First-principles data

monoclinic InAl2PAs2 (Cm, no. 8) by PBEsol -> shear modulus (Hill average) 36.62 GPa, Young's modulus (Hill average) 93.70 GPa, Poisson's ratio (Hill average) 0.279, Vickers hardness (empirical estimate) 5.530 GPa, longitudinal speed of sound in a polycrystal 5.395 km/s
quartz (silicon dioxide) (P3221, no. 154) by PET-OMAD-S (machine-learned potential) -> shear modulus (Hill average) 40.87 GPa, Young's modulus (Hill average) 87.55 GPa, elastic constant C11 79.69 GPa, elastic constant C12 6.73 GPa, elastic constant C13 10.69 GPa, elastic constant C33 91.72 GPa [expt.: shear modulus 45 GPa (quartz, isotropic polycrystalline average), Young's modulus 76 GPa (quartz, single crystal, whisker, along whisker axis), C11 86.8 GPa (α quartz, single crystal), C12 6.99 GPa (quartz, single crystal, constant electric field), C13 11.8 GPa (α-quartz, single crystal, 294 K), C33 105.98 GPa (α-quartz)]
monoclinic Ba5RaAs3I3 (Cm, no. 8) by PBEsol -> shear modulus (Hill average) 14.25 GPa, Young's modulus (Hill average) 36.23 GPa, highest zone-centre vibration of the computed cell 134.7 cm⁻¹, energy of mixing from Ra2AsI and Ba2AsI in the R-3m structure 1.706 meV/atom, Poisson's ratio (Hill average) 0.271, longitudinal speed of sound in a polycrystal 2.968 km/s
Li2CaI4 (C2/m) by PET-OMat-S (machine-learned potential) -> shear modulus (Hill average) 5.41 GPa, Young's modulus (Hill average) 13.88 GPa, Poisson's ratio (Hill average) 0.284, longitudinal speed of sound in a polycrystal 2.257 km/s, transverse speed of sound in a polycrystal 1.240 km/s, elastic Debye temperature 122.5 K
B6As5N (P31m) by PET-OMAD-S (machine-learned potential) -> shear modulus (Hill average) 136.3 GPa, Young's modulus (Hill average) 318.5 GPa, highest zone-centre vibration of the computed cell 821.3 cm⁻¹, energy of mixing from BN and BAs in the P63mc structure 187.2 meV/atom, Poisson's ratio (Hill average) 0.168, longitudinal speed of sound in a polycrystal 8.105 km/s
tetragonal YCuGa5 (P4/mmm, no. 123) by SevenNet-l3i5 (machine-learned potential) -> shear modulus (Hill average) 21.36 GPa, Young's modulus (Hill average) 58.54 GPa, elastic constant C11 101.2 GPa, elastic constant C12 53.54 GPa, elastic constant C13 64.83 GPa, elastic constant C33 112.2 GPa
orthorhombic SrPbTi2O6 (Pmm2, no. 25) by PBEsol (remark: doubtful: two programs disagree under PBEsol) -> shear modulus (Hill average) 71.89 GPa, Young's modulus (Hill average) 180.4 GPa, longitudinal speed of sound in a polycrystal 5.724 km/s, transverse speed of sound in a polycrystal 3.284 km/s, elastic Debye temperature 472.8 K
FrLiCuPo2 (I-4m2) by PET-MAD-S 1.6 (machine-learned potential) (remark: doubtful: it relaxed to a cell whose proportions differ from the given one's by over 8%) -> shear modulus (Hill average) 14.16 GPa, Young's modulus (Hill average) 35.33 GPa, elastic constant C11 41.46 GPa, elastic constant C12 8.38 GPa, elastic constant C13 18.61 GPa, elastic constant C33 36.81 GPa
cubic Cs2AgRhF6 (Fm-3m, no. 225) by PET-MAD-S 1.6+D3(BJ) (machine-learned potential) -> shear modulus (Hill average) 16.37 GPa, Young's modulus (Hill average) 44.69 GPa, elastic constant C11 74.66 GPa, elastic constant C12 45.61 GPa, elastic constant C44 17.72 GPa, Poisson's ratio (Hill average) 0.365
cubic Ca3AlO (Pm-3m, no. 221) by PET-OMAD-S (machine-learned potential) -> shear modulus (Hill average) 37.25 GPa, Young's modulus (Hill average) 90.49 GPa, elastic constant C11 86.07 GPa, elastic constant C12 36.28 GPa, elastic constant C44 48.79 GPa, Poisson's ratio (Hill average) 0.215
orthorhombic Sc2Ga3AlN6 (Cmmm, no. 65) by PET-OMAD-S (machine-learned potential) -> shear modulus (Hill average) 144.7 GPa, Young's modulus (Hill average) 354.4 GPa, Poisson's ratio (Hill average) 0.224, longitudinal speed of sound in a polycrystal 8.451 km/s, transverse speed of sound in a polycrystal 5.038 km/s, elastic Debye temperature 771.9 K
monoclinic Bi4Te4I3Cl (Cm, no. 8) by PET-OMat-S+D3(BJ) (machine-learned potential) -> shear modulus (Hill average) 11.35 GPa, Young's modulus (Hill average) 28.84 GPa, Poisson's ratio (Hill average) 0.271
HgAl2SeTe3 (P1) by PET-OMat-S (machine-learned potential) -> shear modulus (Hill average) 16.82 GPa, Young's modulus (Hill average) 41.93 GPa, Poisson's ratio (Hill average) 0.246, longitudinal speed of sound in a polycrystal 3.072 km/s, transverse speed of sound in a polycrystal 1.783 km/s, elastic Debye temperature 185.3 K
tetragonal YPt5Al2 (I4/mmm, no. 139) by PET-OMat-S (machine-learned potential) -> shear modulus (Hill average) 69.30 GPa, Young's modulus (Hill average) 183.1 GPa, elastic constant C11 241.7 GPa, elastic constant C12 133.8 GPa, elastic constant C13 137.8 GPa, elastic constant C33 231.2 GPa
tetragonal CaLu2SbN (P4/mmm, no. 123) by PET-MAD-S 1.6 (machine-learned potential) -> shear modulus (Hill average) 44.32 GPa, Young's modulus (Hill average) 112.3 GPa, elastic constant C11 156.2 GPa, elastic constant C12 67.47 GPa, elastic constant C13 43.04 GPa, elastic constant C33 116.5 GPa
Ag2ZnSnS2Se2 (Fmm2) by PBEsol -> shear modulus (Hill average) 17.21 GPa, Young's modulus (Hill average) 47.19 GPa, Poisson's ratio (Hill average) 0.371, longitudinal speed of sound in a polycrystal 3.936 km/s, transverse speed of sound in a polycrystal 1.784 km/s, elastic Debye temperature 208.0 K